Computed values

α-quartz GeO2 in #152, N_O-P_Ge associate, charge 0, atom: P with 1 N at 1.54 Å and 3 O at 1.58 to 1.59 Å, part of the defect by HSE06 ΔSCF on r2SCAN geometries (remark: such values missed their lab check, which had only other elements) => P 2p core-level binding energy shift relative to substitutional P on the Ge site in charge state +1 -2.08 eV
zincblende InP, B_In-H_i associate, charge +1, atom: P with 1 B at 1.96 Å and 3 In at 2.64 to 2.66 Å, 2.0 Å from the defect by r2SCAN ΔSCF (remark: such values missed their lab check, which had only other elements; one k-point can split like atoms by about 0.3 eV) => P 2p BE shift vs. pristine crystal 0.74 eV, initial-state component of the phosphorus 2p XPS chemical shift, referenced to the defect-free host 0.70 eV, final-state term of the P 2p CLS (referenced to the defect-free bulk) 0.04 eV